Computed values

## CaTi2O4-type MgAl2O4, zirconium on the magnesium site, 1 in every 6 substituted
DFT-r2SCAN results
remark: doubtful
substitution energy E_sub: 4.41 eV

## HfTa2Se6 (#12), atomically thin sheet, 2-layer stack
r2SCAN+D3(BJ) results
average nearest-neighbor distance ⟨dNN⟩: 2.602 Å
geometric thickness (center to center of the outermost atoms): 9.504 Å
mean layer spacing: 6.244 Å

## TaNb2ReS8 (#44), neutral sulfur vacancy defect (site 2 of 4), 24-atom cell, chemical potentials of the pure elements
DFT-HSE06 results
remark: doubtful: it includes the strain energy of another functional's geometry
ΔEf: 2.13 eV

## WReSeS3, atomically thin sheet
PET-OMat-S (machine-learned potential) results
ΔEf: -0.55 eV atom⁻¹

## NaHgPS4 (I-4)
DFT-PBEsol results
harmonic mean of the directional hole effective masses: 1.468 m_0

## LaZr7Si4 (#74), two widely spaced dopants
rev-vdW-DF2 results
mean density of states in a window of roughly ±0.4 eV centred on EF: 0.756 states/eV per atom

## ZrMo2O8 (#164), copper on the molybdenum site, with 25% copper
HSE06+D3(BJ) results
calculated energy of the lowest unoccupied state relative to the highest occupied state: 1.075 eV
total spin magnetic moment of the cell: 5 μ_B
highest spin moment of any atom: 1.050 μ_B

## Ti6VRh5 (#65), (010) facet, thickness t = 19.3 Å
DFT-HSE06 results
calculated band gap: 0.00 eV

## ScPt2Zn2Ga2 (#166)
DFT (LDA) results
mean density of states in a window of roughly ±0.2 eV centred on EF: 0.459 states/eV per atom

## Nb2Cr3Si (#194), neutral niobium vacancy defect, 36-atom cell, chemical potentials of the pure elements
PET-OMat-S (machine-learned potential) results
ΔEf: 4.00 eV

## GaAl6As7 (I-4m2), neutral As vacancy (site 1 of 4), 28-atom cell, from the pure elements
MACE-MPA-0 (machine-learned potential) results
ΔEf: 3.07 eV

## wurtz-stannite AgCd2GaS4, carbon on the sulfur site (site 1 of 3), 1 in every 16 substituted
evGW0@r2SCAN results
calculated energy of the lowest unoccupied state relative to the highest occupied state: 1.014 eV

## Ca3V2O8 (#12), titanium on the vanadium site, 1 in every 8 substituted
DFT-PBEsol results
substitution energy E_sub: 1.46 eV

## FePt2Au3 (#8)
SCAN+rVV10 results
remark: doubtful: it includes the strain energy of another functional's geometry
ΔEf: -0.04 eV atom⁻¹

## ordered Cd0.5Hg0.5S0.5Se0.5 (#156), (11-20) facet, thickness t = 10.6 Å
DFT-PBEsol results
average nearest-neighbor distance ⟨dNN⟩: 2.522 Å
slab thickness between the outermost nuclei: 9.057 Å
shortest nearest-neighbor distance: 2.435 Å

## LaYAsSb (#160), neutral yttrium on the lanthanum site, 28 atoms per supercell
TASK results
mean density of states in a window of roughly ±0.4 eV centred on EF: 0.052 states/eV per atom